PET-OMAD-S (machine-learned potential) predicts that Ca2CdH6 (Fm-3m, #225) has a ΔHf of -0.23 eV/atom.
DFT-PBEsol predicts that Sc2N (P-3m1) has a C13 of 31.70 GPa, a C33 of 192.6 GPa, a C44 of 4.22 GPa and a ν (Hill average) of 0.359.
DFT-HSE06 predicts that Pd2PtTe3Se3 (R3, #146) has an atomic volume of 22.3 A^3/atom.
DFT-r2SCAN predicts that SiCN2 (Pmn21, #31) has an average distance from Si to its 4 nearest neighbors of 1.747 angstrom.
PET-OMat-S (machine-learned potential) predicts that zincblende ZnO (uniaxial strain ∥ [001]: +3%) has a direction-averaged lattice contribution to the thermal conductivity at 300 K of 51.61 W/(m K), a lattice thermal conductivity perpendicular to the c axis at 300 K of 49.18 W/(m K), a c-axis lattice thermal conductivity at 300 K of 56.47 W/(m K) and a lattice thermal conductivity (κxx + κyy + κzz)/3 at 300 K with one isotope per element of 56.56 W/(m K). Measurements on unstrained ZnO (P63mc) find a thermal conductivity of 54 W/(m K) (single crystal, along c, 300 K). Measurements on unstrained ZnO (wurtzite, P63mc) find a thermal conductivity of 60 W/(m K) (300 K) and a thermal conductivity of 60 W/(m K) (in the basal plane).
HISS gives LuTiNO2 (I212121, #24) a polycrystalline shear wave velocity of 3.663 km/s and a θD from the mean sound velocity of 545.9 K.
DFT-PBEsol predicts that InAlB2N4 (Pm, #6) (under uniaxial strain of -2.25% in the [001] direction, other dimensions fixed) has a computed bandgap of 2.32 eV.
rVV10 predicts that Ta2WTi3 (Amm2, #38) has a N(E) within ~0.2 eV of EF of 1.385 states/eV per atom.
r2SCAN+D3(BJ) predicts that Bi2Te5 (C2/m, #12) (remark: without LO-TO splitting) has a highest phonon wavenumber at q = 0 (without LO–TO splitting) of 152 cm^-1.
LAK predicts that CuGe2P3 (Imm2, #44) (remark: doubtful: it includes the strain energy of another functional's geometry) has a ΔHf of -0.13 eV/atom.
DFT-HSE06 gives La2Pd2SiAs (P-6m2, #187) (remark: doubtful: it includes the strain energy of another functional's geometry) a ΔHf of -1.28 eV/atom.
PBEsol+DMFT gives Hf3TiN3 (R3m, #160) a maximum dynamically screened moment of a d shell in the paramagnetic state of 0.060 μ_B, a largest unscreened (instantaneous) d-shell local moment of 1.392 μ_B and a mass enhancement m*/m of 1.019.
DFT-r2SCAN predicts that BaSr2CaTe4 (P2/m, #10) has a frequency of the lowest Γ-point optical mode (negative values denote imaginary frequencies) of 48.64 cm^-1, an average electronic part of the relative permittivity of 5.484 and a static refractive index n(0) averaged over directions of 2.342.
DFT-PBEsol predicts that Ti3Si5 (P-62m, #189) has a ρab (phonon-limited, 300 K) of 73.62 μΩ-cm, a phonon-induced electrical resistivity in the c direction at 300 K of 88.07 μΩ-cm, a λ of 0.762 and a mean free path le of conduction electrons at 300 K of 3.361 nm.
DFT-r2SCAN predicts that Ge6SiC (P3m1, #156) (+1.5% (0001) biaxial strain, out-of-plane dimension fixed) has a N(E) within ~0.2 eV of EF of 0.059 states/eV per atom, a strain energy per atom of 5.601 meV per atom and an average in-plane stress (tensile positive) of 2.935 GPa.
MS1 gives Pb3MoO6 (R-3) (remark: doubtful: it includes the strain energy of another functional's geometry) a ΔHf of -1.43 eV/atom.
DFT-PBEsol gives Ca3La3Rh3Pd2Pt (C2, #5) (remark: doubtful: it relaxed to a cell whose proportions differ from the given one's by over 8%) a N(E) within ~0.4 eV of EF of 0.386 states/eV per atom, a frequency of the highest optical mode at Γ in the computed cell of 195.2 cm^-1 and an E_mix (ref. CaLaRhPt and CaLaRhPd, both Amm2) of -1.233 meV per atom.
DFT-PBEsol predicts that BaYCuSe3 (Cmcm, #63) (remark: doubtful) has an average electronic part of the relative permittivity of 7.931 and a static refractive index n(0) averaged over directions of 2.816.
DFT-PBEsol predicts that HgZn3Te4 (P3m1) has a computed lowest direct band-gap energy E_dir of 0.388 eV.
vdW-DF3-opt2 predicts that Cs2LiRhCl6 (P-3m1, #164) has a Hill-averaged shear modulus GH of 9.80 GPa, a Hill-averaged Young's modulus of 25.05 GPa, a C11 of 37.28 GPa, a C12 of 12.51 GPa and a C13 of 6.86 GPa.
MACE-MPA-0 (machine-learned potential) gives dhcp Pd (P63/mmc) (+1.6% uniaxial strain along [11-20]) a strain energy per atom of 1.351 meV per atom and a uniaxial stress σ (positive in tension) of 1.636 GPa.
DFT (LDA) predicts that LiInRuH6 (P312, #149) (remark: without LO-TO splitting) has a highest phonon wavenumber at q = 0 (without LO–TO splitting) of 1970 cm^-1.
DFT-r2SCAN predicts that Ta3NbRh4In2 (Amm2, #38) ((010)-plane biaxial strain: +1.6%) (remark: without LO-TO splitting) has a highest phonon wavenumber at q = 0 (without LO–TO splitting) of 240 cm^-1.
DFT-PBEsol predicts that AlNb2W3 (P4/mmm) (remark: without LO-TO splitting) has a highest phonon wavenumber at q = 0 (without LO–TO splitting) of 343 cm^-1.